As dangling bond (backed by one As, one Ga and one In) with added SH near the interface of Al2O3 on As-terminated In0.5Ga0.5As(001), within In0.5Ga0.5As at 1.3 Å from interface 2, formed by Al2O3 and the lower In0.5Ga0.5As(001) surface terminated by arsenic by HSE06 (remark: one site in one model; the site was built around H, so may be tight; a lower structure may be missing; the passivant doesn't stay bonded at the defect; the defect moves or rebonds away from this site; its depth differs with its charge; not checked against measurements) → dissociation energy into the defect plus a free SH radical (positive if bound), charge -1 conserved 1.23 eV